Simulation summary

When Zr2CuZn6 (space group P6/mmm) is calculated with PBEsol, the resistivity at 300 K is 31.4 μΩ cm. When ScW (space group P4/nmm) (in the TiW lattice) is calculated with r2SCAN, the resistivity at 300 K is 14.3 μΩ cm. When TiTaAlC (space group P-3m1) is calculated with PBEsol, the resistivity at 300 K is 17.4 μΩ cm. We ran r2SCAN on TaNbCN (space group Pmn2_1) and found that its resistivity at 300 K is 27.3 μΩ cm. When VRu (space group P4/nmm) is calculated with PBEsol, the resistivity at 300 K is 29.3 μΩ cm. When Pd5In (space group P-62m) is calculated with PBEsol, the resistivity at 300 K is 10.5 μΩ cm. When V5W4 (space group P-3m1) is calculated with r2SCAN, the resistivity at 300 K is 12.4 μΩ cm. When InSc (space group P4/mmm) is calculated with PBEsol, the resistivity at 300 K is 21.1 μΩ cm. We ran r2SCAN on beta-tin (-2% equibiaxial strain in (110)) and found that its resistivity at 300 K is 9.3 μΩ cm. In the lab, unstrained Sn (I41/amd) shows a resistivity of 11.4 μΩ cm (average value). When SrMgHfPt2 (space group I-4m2) is calculated with PBEsol, the resistivity at 300 K is 30.5 μΩ cm. When SrAu3Zn2 (space group P6/mmm) is calculated with PBEsol, the resistivity at 300 K is 14.0 μΩ cm. When YVB4 (space group P6/mmm) is calculated with r2SCAN, the resistivity at 300 K is 11.4 μΩ cm.